DFT results

At the r²SCAN level, an ordered substitutional alloy with Ca occupying 1/16 of the Cu sites in Cu (copper) (Fm-3m, #225) (neutral Cu15Ca cell of space group Im-3m, uniaxial tension along [110], other stress components relaxed) shows a distance between the Cu-Cu neighbours that the load stretches most (at 0% tensile strain) of 2.488 Å, a distance between the Cu-Cu neighbours that the load stretches most (at 1% tensile strain) of 2.519 Å, a distance between the Cu-Cu neighbours that the load stretches most (at 2.5% tensile strain) of 2.568 Å, a distance between the Cu-Cu neighbours that the load stretches most (at 3.8% tensile strain) of 2.610 Å, a distance between the Cu-Cu neighbours that the load stretches most (at 4.4% tensile strain) of 2.632 Å and a distance between the Cu-Cu neighbours that the load stretches most (at 5% tensile strain) of 2.655 Å.